According to LAK on r²SCAN geometries, an O atom (bonded to 1 In, 1 Ga and 1 Zn; 2.90 Å from the defect) at an O vacancy holding two H (charge +2; as one H on metal and a hydroxyl; the missing O was bonded to 2 In, 1 Ga and 1 Zn; nearest metals Ga at 1.7 Å, Zn at 2.0 Å, In at 2.6 Å, In at 2.9 Å and Ga at 3.1 Å) in reduced-density amorphous InGaZnO₄ (ρ = 5.53 g cm⁻³) (remark: such values missed their lab check; a learned potential made the glass) has a C_Q(¹⁷O) of 5.25 MHz.
According to HSE06 on r²SCAN geometries, an O atom (bonded to 2 In and 1 Ga; 2.93 Å from the defect) at interstitial H (charge -1; as H on metal; nearest metals In at 1.9 Å, Ga at 2.4 Å, In at 2.6 Å, Ga at 2.9 Å and In at 3.0 Å) in amorphous indium gallium oxide with an atomic In:Ga ratio of 2:1 (remark: such values missed their lab check; a learned potential made the glass; usually not the lowest form at this charge) has a C_Q(¹⁷O) of 6.33 MHz.
According to r²SCAN with semicore states, an O atom (bonded to 1 In, 1 Ga and 1 Zn at 1.84 to 2.13 Å) in amorphous multicomponent oxide with In, Ga and Zn cations in a mole ratio of 4:2:3 (quenched sample no. 3, free of defects) (remark: such values missed their lab check; a learned potential made the glass) has a C_Q(¹⁷O) of 4.41 MHz.
According to LAK on r²SCAN geometries, an O atom (bonded to 1 In and 3 Zn at 1.94 to 2.05 Å) in amorphous multicomponent oxide with In, Ga and Zn cations in a mole ratio of 5:1:6 (quenched sample no. 4, free of defects) (remark: such values missed their lab check; a learned potential made the glass) has a C_Q(¹⁷O) of -3.33 MHz.
At the HSE06 on r²SCAN geometries level, an O atom (bonded to 3 In; 3.89 Å from the defect) at an O vacancy (charge 0; the missing O was bonded to 3 In; nearest metals In at 1.8 Å, In at 2.3 Å, In at 2.3 Å, In at 3.1 Å and In at 3.6 Å) in amorphous multicomponent oxide with In, Ga and Zn cations in a mole ratio of 10:1:1 (remark: such values missed their lab check; a learned potential made the glass; it may ionize in a larger cell) shows a C_Q(¹⁷O) of 5.75 MHz.
At the HSE06 on r²SCAN geometries level, an O atom (bonded to 4 In; 2.97 Å from the defect) at an O vacancy holding one H (charge +1; as H on metal; the missing O was bonded to 3 In; nearest metals In at 2.1 Å, In at 2.3 Å, In at 3.1 Å, In at 3.7 Å and In at 3.9 Å) in amorphous In₂O₃ (remark: such values missed their lab check; a learned potential made the glass; includes a lasting rearrangement of the glass) shows a C_Q(¹⁷O) of 2.21 MHz.
According to LAK on r²SCAN geometries, an O atom (bonded to 3 Ga; 2.40 Å from the defect) at an O vacancy holding one H (charge -1; as H on metal; the missing O was bonded to 3 Ga; nearest metals Ga at 1.6 Å, Ga at 1.6 Å, Ga at 2.1 Å, Ga at 3.3 Å and Ga at 3.4 Å) in amorphous Ga₂O₃ (remark: such values missed their lab check; a learned potential made the glass; metals trap two of the electrons, and in HSE06 such forms are almost never as stable as charge +1) has a C_Q(¹⁷O) of 5.53 MHz.
At the LAK on r²SCAN geometries level, an O atom (bonded to 3 Ga; 3.80 Å from the defect) at interstitial H (charge -1; as H on metal; nearest metals Ga at 1.7 Å, Ga at 1.8 Å, Ga at 2.3 Å, Ga at 2.8 Å and In at 3.3 Å) in amorphous indium gallium oxide with an atomic In:Ga ratio of 1:5 (remark: such values missed their lab check; a learned potential made the glass; usually not the lowest form at this charge) shows a C_Q(¹⁷O) of 5.16 MHz.
At the r2SCAN level, an O atom (neighbours Ga at 1.82 Å (which has 4 O), Ga at 1.88 Å (3 O), Zn at 1.94 Å (4 O); 2.79 Å from the defect) at an O vacancy holding one H (charge +1; as H on metal; the missing O was bonded to 2 Ga and 2 Zn; nearest metals Ga at 1.8 Å, Ga at 2.3 Å, Zn at 2.3 Å, Zn at 2.5 Å and Zn at 3.2 Å) in amorphous multicomponent oxide with In, Ga and Zn cations in a mole ratio of 1:3:6 (remark: such values missed their lab check; a learned potential made the glass) shows a C_Q(¹⁷O) of 5.22 MHz and a quadrupolar asymmetry parameter ηQ of 0.62.
At the LAK on r²SCAN geometries level, an O atom (bonded to 2 In and 2 Ga; 3.43 Å from the defect) at interstitial H (charge -1; as a hydroxyl; nearest metals In at 2.6 Å, In at 2.7 Å, In at 2.8 Å, In at 2.9 Å and In at 3.1 Å) in amorphous indium gallium oxide with an atomic In:Ga ratio of 3:1 (remark: such values missed their lab check; a learned potential made the glass; it may ionize in a larger cell; metals trap two of the electrons, and in HSE06 such forms are almost never as stable as charge +1) shows a C_Q(¹⁷O) of 2.87 MHz.
At the LAK on r²SCAN geometries level, an O atom (bonded to 1 In and 2 Ga; 3.59 Å from the defect) at an O vacancy (charge 0; the missing O was bonded to 2 In and 1 Ga; nearest metals In at 1.8 Å, In at 2.3 Å, Ga at 2.6 Å, Ga at 3.0 Å and Ga at 3.3 Å) in amorphous multicomponent oxide with In, Ga and Zn cations in a mole ratio of 3:2:1 (remark: such values missed their lab check; a learned potential made the glass; it may ionize in a larger cell) shows a C_Q(¹⁷O) of 5.60 MHz.
According to HSE06 on r²SCAN geometries, an O atom (bonded to 1 In and 3 Zn; 2.53 Å from the defect) at an O vacancy holding two H (charge 0; as two H on metals; the missing O was bonded to 4 In; nearest metals In at 2.1 Å, In at 2.2 Å, In at 2.2 Å, In at 2.3 Å and Zn at 3.5 Å) in amorphous indium zinc oxide with an atomic In:Zn ratio of 1:1 (remark: such values missed their lab check; a learned potential made the glass; the sign means little, as η is near 1) has a C_Q(¹⁷O) of -3.03 MHz.
According to HSE06 on r²SCAN geometries, an O atom (bonded to 2 In and 2 Zn; 2.72 Å from the defect) at an O vacancy holding one H (charge +1; as H on metal; the missing O was bonded to 2 In and 2 Zn; nearest metals Zn at 1.9 Å, In at 2.1 Å, In at 2.3 Å, Zn at 2.9 Å and Zn at 3.5 Å) in amorphous In-Zn oxide (In:Zn = 1:2) (remark: such values missed their lab check; a learned potential made the glass) has a C_Q(¹⁷O) of -2.05 MHz.
According to r2SCAN, an O atom (bonded to 1 In, 1 Ga and 1 Zn; 3.34 Å from the defect) at an O vacancy holding one H (charge +1; as H on metal; the missing O was bonded to 1 In and 2 Zn; nearest metals Zn at 1.8 Å, In at 2.0 Å, Zn at 3.0 Å, Zn at 3.1 Å and Ga at 3.1 Å) in amorphous multicomponent oxide with In, Ga and Zn cations in a mole ratio of 1:1:4 (remark: such values missed their lab check; a learned potential made the glass) has a C_Q(¹⁷O) of 4.78 MHz and a quadrupolar asymmetry parameter ηQ of 0.41.
At the r2SCAN level, an O atom (bonded to 1 In, 1 Ga and 2 Zn; to 1 In, 1 Ga and 1 Zn without the defect; 3.20 Å from the defect) at an O vacancy holding two H (charge +2; as one H on metal and a hydroxyl; the missing O was bonded to 3 In and 1 Ga; nearest metals In at 2.2 Å, In at 2.2 Å, In at 2.3 Å, Ga at 2.4 Å and In at 3.1 Å) in amorphous multicomponent oxide with In, Ga and Zn cations in a mole ratio of 4:1:1 (remark: such values missed their lab check; a learned potential made the glass) shows a C_Q(¹⁷O) of -2.25 MHz and a quadrupolar asymmetry parameter ηQ of 0.17.
According to HSE06 on r²SCAN geometries, an O atom (bonded to 3 In and 1 Zn; 3.88 Å from the defect) at an O vacancy (charge +2; the missing O was bonded to 1 Ga and 3 Zn; nearest metals Ga at 1.8 Å, Zn at 2.0 Å, Zn at 2.2 Å, Zn at 2.7 Å and In at 3.6 Å) in amorphous multicomponent oxide with In, Ga and Zn cations in a mole ratio of 2:1:2 (remark: such values missed their lab check; a learned potential made the glass) has a C_Q(¹⁷O) of 2.17 MHz.
At the r2SCAN level, an O atom (bonded to 2 In and 1 Zn; to 3 In and 1 Zn without the defect; 3.42 Å from the defect) at interstitial H (charge -1; as a hydroxyl; nearest metals Ga at 2.5 Å, In at 2.8 Å, Zn at 2.8 Å, Zn at 3.2 Å and Ga at 3.3 Å) in amorphous In-Ga-Zn oxide (In:Ga:Zn = 3:1:2) (remark: such values missed their lab check; a learned potential made the glass; it may ionize in a larger cell; metals trap two of the electrons, and in HSE06 such forms are almost never as stable as charge +1) shows a C_Q(¹⁷O) of 4.87 MHz and a quadrupolar asymmetry parameter ηQ of 0.09.
According to LAK on r²SCAN geometries, an O atom (bonded to 1 In and 2 Ga; 3.40 Å from the defect) at interstitial H (charge -1; as a hydroxyl; nearest metals Zn at 2.5 Å, Zn at 2.6 Å, In at 2.6 Å, In at 2.8 Å and Ga at 2.8 Å) in amorphous multicomponent oxide with In, Ga and Zn cations in a mole ratio of 2:1:1 (remark: such values missed their lab check; a learned potential made the glass; metals trap two of the electrons, and in HSE06 such forms are almost never as stable as charge +1; includes a lasting rearrangement of the glass) has a C_Q(¹⁷O) of 5.41 MHz.
At the r2SCAN level, an O atom (bonded to 3 In and 1 Zn; 3.51 Å from the defect) at interstitial H (charge -1; as a hydroxyl; nearest metals In at 2.7 Å, In at 2.8 Å, In at 2.8 Å, In at 2.8 Å and In at 2.9 Å) in amorphous indium zinc oxide with an atomic In:Zn ratio of 5:1 (remark: such values missed their lab check; a learned potential made the glass; metals trap two of the electrons, and in HSE06 such forms are almost never as stable as charge +1; includes a lasting rearrangement of the glass) shows a C_Q(¹⁷O) of 2.08 MHz and a quadrupolar asymmetry parameter ηQ of 0.82.